Calculated properties

We ran DFT (PBEsol) on Cd2V2O7 in C2/m and found that its one-third of the trace of the high-frequency dielectric tensor is 4.765 and its long-wavelength refractive index n_∞ averaged over polarisation directions is 2.183.
We ran DFT (PBEsol) on La4S3OTe2 in C222 (remark: doubtful) and found that its one-third of the trace of the high-frequency dielectric tensor is 8.771 and its long-wavelength refractive index n_∞ averaged over polarisation directions is 2.962.
When NaLi2N3O6 in Imm2 is calculated with DFT (PBEsol), the one-third of the trace of the high-frequency dielectric tensor is 2.590 and the long-wavelength refractive index n_∞ averaged over polarisation directions is 1.609.
We ran DFT (PBE) on Zr2TiSiO8 in I-4m2 and found that its one-third of the trace of the high-frequency dielectric tensor is 4.696, its long-wavelength refractive index n_∞ averaged over polarisation directions is 2.167 and its birefringence Δn (n_e − n_o) is 0.148.
When K2PdBr4 in P4/mmm is calculated with DFT (PBEsol) (remark: doubtful), the one-third of the trace of the high-frequency dielectric tensor is 3.194 and the long-wavelength refractive index n_∞ averaged over polarisation directions is 1.787.
When ilmenite-type lithium tantalate is calculated with DFT (PBEsol), the one-third of the trace of the high-frequency dielectric tensor is 4.179, the long-wavelength refractive index n_∞ averaged over polarisation directions is 2.044 and the birefringence Δn (n_e − n_o) is -0.352. Experimentally, LiTaO3 (R3c) has an electronic permittivity of 4.75 (single crystal, at 500 nm, along c, square of index near 500 nm, not long-wavelength limit), a refractive index of 2.1834 (single crystal, at 600 nm) and a size of the birefringence of 0.002 (stoichiometric, negative sign).
We ran DFT (PBEsol) on SnGe3O8 in P2 and found that its one-third of the trace of the high-frequency dielectric tensor is 4.670 and its long-wavelength refractive index n_∞ averaged over polarisation directions is 2.161.
We ran PBE+D3(BJ) on BiSbBr6 in C2 and found that its one-third of the trace of the high-frequency dielectric tensor is 5.038.